First-principles data

compound	system	theory	remark	result
amorphous In-Zn oxide (In:Zn = 1:1)	In atom (neighbours O at 2.13, 2.14, 2.16, 2.20, 2.31 and 2.43 Å; nearest metal Zn at 3.11 Å; 4.53 Å from the defect) at an O vacancy (charge +1; the missing O was bonded to 3 In and 1 Zn; nearest metals In at 2.1 Å, In at 2.5 Å, Zn at 2.6 Å, In at 2.9 Å and Zn at 3.4 Å)	r2SCAN	a learned potential made the glass; it may ionize in a larger cell; this form is never the stable one in HSE06	atomic s spin population ρ$_{s}$ in the PAW sphere 0.003 electrons; l = 1 projected spin population in the atom's PAW augmentation sphere 0.002 electrons; d-projected spin population within the atomic PAW sphere 0.001 electrons
low-density amorphous structure of InGaZnO$_{4}$ at 4.75 grams per cubic centimetre	Ga atom (neighbours O at 1.82, 1.83, 1.85 and 1.88 Å; nearest metal Ga at 2.85 Å; 4.77 Å from the defect) at an O vacancy holding one H (charge 0; as H on metal; the missing O was bonded to 2 In and 1 Ga; nearest metals Ga at 1.7 Å, In at 2.7 Å, Zn at 3.3 Å, Ga at 3.3 Å and In at 3.4 Å)	HSE06 on r²SCAN geometries	a learned potential made the glass	atomic s spin population ρ$_{s}$ in the PAW sphere 0.002 electrons; l = 1 projected spin population in the atom's PAW augmentation sphere 0.003 electrons; d-projected spin population within the atomic PAW sphere 0.001 electrons
amorphous ternary oxide containing gallium and zinc in a mole ratio of 1 to 5	Zn atom (neighbours O at 1.91 and 1.91 Å; nearest metal Zn at 2.61 Å; 2.23 Å from the defect) with the most spin in its sphere at an O vacancy holding one H (charge 0; as H on metal; the missing O was bonded to 4 Zn; nearest metals Zn at 1.7 Å, Zn at 2.1 Å, Zn at 2.2 Å, Zn at 2.7 Å and Ga at 3.2 Å)	HSE06 on r²SCAN geometries	a learned potential made the glass; it may ionize in a larger cell; this form is never the stable one in HSE06	atomic s spin population ρ$_{s}$ in the PAW sphere 0.124 electrons; l = 1 projected spin population in the atom's PAW augmentation sphere 0.056 electrons; d-projected spin population within the atomic PAW sphere 0.003 electrons
amorphous In-Ga-Zn oxide (In:Ga:Zn = 3:2:1)	In atom (neighbours O at 2.04, 2.07, 2.14 and 2.14 Å; H at 2.43 Å; nearest metal Ga at 3.25 Å; 2.43 Å from the defect) at interstitial H (charge 0; as H on metal; nearest metals Ga at 1.9 Å, In at 2.4 Å, In at 2.5 Å, In at 2.6 Å and Ga at 2.9 Å)	LAK on r²SCAN geometries	a learned potential made the glass; this form is never the stable one in HSE06	atomic s spin population ρ$_{s}$ in the PAW sphere -0.005 electrons; l = 1 projected spin population in the atom's PAW augmentation sphere -0.005 electrons; d-projected spin population within the atomic PAW sphere 0.002 electrons
a-In–Ga–Zn–O with cation ratio In:Ga:Zn = 1:1:2	Ga atom (neighbours O at 1.79, 1.82 and 1.84 Å; nearest metal Ga at 2.90 Å; 2.04 Å from the defect) at an O vacancy (charge +1; the missing O was bonded to 2 Ga and 1 Zn; nearest metals Ga at 1.6 Å, Ga at 2.0 Å, Zn at 2.3 Å, Zn at 3.5 Å and Ga at 3.6 Å)	HSE06 on r²SCAN geometries	a learned potential made the glass; this form is never the stable one in HSE06	atomic s spin population ρ$_{s}$ in the PAW sphere 0.011 electrons; l = 1 projected spin population in the atom's PAW augmentation sphere 0.034 electrons; d-projected spin population within the atomic PAW sphere 0.013 electrons
amorphous In-Ga-Zn oxide (In:Ga:Zn = 1:2:1)	In atom (neighbours O at 2.06, 2.09, 2.10, 2.13, 2.30 and 2.62 Å; nearest metal Ga at 2.95 Å; 4.78 Å from the defect) at an O vacancy (charge +1; the missing O was bonded to 1 In, 2 Ga and 1 Zn; nearest metals Ga at 1.8 Å, In at 1.9 Å, Ga at 2.1 Å, Zn at 2.5 Å and Zn at 3.5 Å)	LAK on r²SCAN geometries	a learned potential made the glass; this form is never the stable one in HSE06	atomic s spin population ρ$_{s}$ in the PAW sphere 0.001 electrons; l = 1 projected spin population in the atom's PAW augmentation sphere 0.001 electrons; d-projected spin population within the atomic PAW sphere 0.000 electrons
a-In–Ga–Zn–O with cation ratio In:Ga:Zn = 1:3:6	Ga atom (neighbours O at 1.79, 1.81, 1.86 and 1.92 Å; nearest metal Zn at 2.86 Å; 4.04 Å from the defect) at an O vacancy (charge +1; the missing O was bonded to 1 Ga and 3 Zn; nearest metals Ga at 1.8 Å, Zn at 1.9 Å, Zn at 2.1 Å, Zn at 2.6 Å and Zn at 3.3 Å)	HSE06 on r²SCAN geometries	a learned potential made the glass; this form is never the stable one in HSE06	atomic s spin population ρ$_{s}$ in the PAW sphere 0.001 electrons; l = 1 projected spin population in the atom's PAW augmentation sphere 0.001 electrons; d-projected spin population within the atomic PAW sphere 0.001 electrons
amorphous In-Ga-Zn oxide (In:Ga:Zn = 3:1:2)	O atom (neighbours Ga at 1.84 Å (which has 5 O), Zn at 1.93 Å (4 O), In at 2.12 Å (6 O); 2.38 Å from the defect) at interstitial H (charge 0; as H on metal; nearest metals Zn at 1.7 Å, Zn at 1.9 Å, In at 2.7 Å, Ga at 3.1 Å and In at 3.3 Å)	HSE06 on r²SCAN geometries	a learned potential made the glass; the structure isn't a minimum in HSE06; this form is never the stable one in HSE06	atomic s spin population ρ$_{s}$ in the PAW sphere 0.003 electrons; l = 1 projected spin population in the atom's PAW augmentation sphere 0.088 electrons
a-In–Ga–Zn–O with cation ratio In:Ga:Zn = 2:3:1	Ga atom (neighbours O at 1.83, 1.85 and 1.93 Å; nearest metal Ga at 2.89 Å; 1.81 Å from the defect) with the most spin in its sphere at an O vacancy holding one H (charge 0; as H on metal; the missing O was bonded to 1 In and 2 Ga; nearest metals Ga at 1.8 Å, Ga at 1.9 Å, In at 2.2 Å, Ga at 3.5 Å and Ga at 3.8 Å)	r2SCAN	a learned potential made the glass; this form is never the stable one in HSE06	atomic s spin population ρ$_{s}$ in the PAW sphere 0.077 electrons; l = 1 projected spin population in the atom's PAW augmentation sphere 0.089 electrons; d-projected spin population within the atomic PAW sphere 0.009 electrons
amorphous Ga2O3	O atom (neighbours Ga at 1.86 Å (which has 4 O), Ga at 1.87 Å (3 O), Ga at 1.95 Å (5 O); 2.95 Å from the defect) at an O vacancy (charge +1; the missing O was bonded to 3 Ga; nearest metals Ga at 1.7 Å, Ga at 2.5 Å, Ga at 2.6 Å, Ga at 3.6 Å and Ga at 3.6 Å)	LAK on r²SCAN geometries	a learned potential made the glass; this form is never the stable one in HSE06	atomic s spin population ρ$_{s}$ in the PAW sphere 0.008 electrons; l = 1 projected spin population in the atom's PAW augmentation sphere 0.045 electrons
amorphous ternary oxide containing indium and zinc in a mole ratio of 1 to 5	Zn atom (neighbours O at 1.93, 1.93, 2.03 and 2.04 Å; nearest metal Zn at 2.82 Å; 4.08 Å from the defect) at an O vacancy holding two H (charge +1; as two H on metals; the missing O was bonded to 4 Zn; nearest metals Zn at 1.8 Å, Zn at 1.9 Å, Zn at 2.3 Å, Zn at 2.4 Å and Zn at 3.1 Å)	HSE06 on r²SCAN geometries	a learned potential made the glass; the structure isn't a minimum in HSE06; this form is never the stable one in HSE06	atomic s spin population ρ$_{s}$ in the PAW sphere -0.002 electrons; l = 1 projected spin population in the atom's PAW augmentation sphere 0.004 electrons; d-projected spin population within the atomic PAW sphere 0.011 electrons
amorphous ternary oxide containing gallium and zinc in a mole ratio of 1 to 2	H atom (neighbours Ga at 1.66 Å (which has 4 O), Zn at 1.78 Å (3 O); nearest O at 2.56 and 2.65 Å) at an O vacancy holding one H (charge 0; as H on metal; the missing O was bonded to 2 Ga and 1 Zn; nearest metals Zn at 1.9 Å, Ga at 2.0 Å, Ga at 2.0 Å, Zn at 2.5 Å and Ga at 3.3 Å)	HSE06 on r²SCAN geometries	a learned potential made the glass; it may ionize in a larger cell; this form is never the stable one in HSE06	atomic s spin population ρ$_{s}$ in the PAW sphere 0.011 electrons